DFT results

## Fe4O5 (space group Cmcm)
LAK results
local spin moment on Fe: 3.77 μ_B
local spin moment on O: 0.21 μ_B